| Crystal | Space group | Theory | Remark | Threshold energy for direct absorption of 1 per micrometer [eV] | Calculated absorption onset energy minus bandgap [eV] | Threshold energy for direct absorption of 10 per micrometer [eV] | Absorption coefficient at 589 nm from direct transitions [per μm] | Ideal solar conversion efficiency of a 0.5 micron thick PV cell without phonon-assisted absorption [%] |
|---|---|---|---|---|---|---|---|---|
| triclinic C2H8Li2N10O3 | P-1 | r²SCAN+rVV10 shifted to the HSE06 gap | - | 5.25 | 0.05 | 5.46 | 0.00 | 0.0 |
| Li5S2Cl | P21/c | r²SCAN shifted to the HSE06 gap | - | 5.17 | 0.41 | 5.78 | 0.00 | 0.0 |
| tetragonal Na3Sr2F7 | I4/mmm | r²SCAN shifted to the HSE06 gap | - | 6.29 | 0.28 | 7.68 | 0.00 | 0.0 |
| olivine LiMgAsO4 | - | r²SCAN shifted to the HSE06 gap | - | 6.16 | 0.37 | 6.72 | 0.00 | 0.0 |
| Sr2Hf3O8 | C2/m | r²SCAN shifted to the HSE06 gap | - | 6.22 | 0.27 | 6.38 | 0.00 | 0.0 |
| Li2LaNpO6 | R-3 | r²SCAN shifted to the HSE06 gap+SOC | - | 2.91 | 0.03 | 4.14 | 0.00 | 5.3 |
| monoclinic C12H10Hg | P21/c | r²SCAN+rVV10 shifted to the HSE06 gap | - | 4.90 | 0.19 | 4.96 | 0.00 | 0.0 |
| monoclinic CsKGeSe2S | C2/m | r²SCAN+rVV10 shifted to the HSE06 gap | - | 3.17 | 0.36 | 3.75 | 0.00 | 2.7 |
| orthorhombic perovskite sodium nickel fluoride | - | r²SCAN+U shifted to the HSE06 gap | - | 6.52 | 0.24 | 6.64 | 0.00 | 0.0 |
| monoclinic C8H20N10Ni | P21/c | r²SCAN+rVV10 shifted to the HSE06 gap | - | 4.67 | 0.05 | 5.71 | 0.00 | 0.0 |
| monoclinic InMoO4F | C2/m | r²SCAN shifted to the HSE06 gap | - | 5.57 | 0.10 | 5.80 | 0.00 | 0.0 |
| monoclinic K3Pr2AcS6 | C2/m | r²SCAN+rVV10 shifted to the HSE06 gap | 4f levels left out | 3.64 | 0.30 | 3.78 | 0.00 | 0.7 |
| orthorhombic CsK2MgF5 | Immm | r²SCAN shifted to the HSE06 gap | - | 8.32 | 0.11 | 9.21 | 0.00 | 0.0 |
| Mg2NiNb2O8 | C2/c | r²SCAN+U shifted to the HSE06 gap | - | 4.89 | 0.37 | 5.03 | 0.00 | 0.0 |
| triclinic C30H30N2O16Tm2 | P-1 | r²SCAN+rVV10 shifted to the HSE06 gap | 4f levels left out | 4.42 | 0.01 | 4.76 | 0.00 | 0.0 |
| Li3TbBi2S6 | C2/m | r²SCAN shifted to the HSE06 gap | 4f levels left out | 3.15 | 0.52 | 3.32 | 0.00 | 2.9 |
| monoclinic C16H14BaO8 | C2/c | r²SCAN+rVV10 shifted to the HSE06 gap | - | 4.22 | 0.03 | 4.39 | 0.00 | 0.0 |
| Ba3MgSb2O9 | P63/mmc | r²SCAN shifted to the HSE06 gap | - | 5.21 | 0.39 | 5.90 | 0.00 | 0.0 |
| orthorhombic NaBeB3O6 | Pna21 | r²SCAN shifted to the HSE06 gap | - | 7.36 | 0.18 | 8.56 | 0.00 | 0.0 |
| tetragonal Cs2PaOCl5 | I4mm | r²SCAN shifted to the HSE06 gap+SOC | - | 5.23 | 0.25 | 5.73 | 0.00 | 0.0 |
| ScPS4 | P21/c | r²SCAN+rVV10 shifted to the HSE06 gap | - | 2.98 | 0.21 | 3.62 | 0.00 | 5.1 |
| monoclinic Na3NpO4(OH)2·2H2O | P21/c | r²SCAN shifted to the HSE06 gap+SOC | - | 3.39 | 0.08 | 4.03 | 0.00 | 1.1 |
| monoclinic Cs2BaAs2O6 | C2/m | r²SCAN shifted to the HSE06 gap | - | 5.26 | 0.01 | 5.39 | 0.00 | 0.0 |
| orthorhombic Cs3U2O7 | Cmcm | r²SCAN+U shifted to the HSE06 gap | - | 4.24 | 1.28 | 4.44 | 0.00 | 0.3 |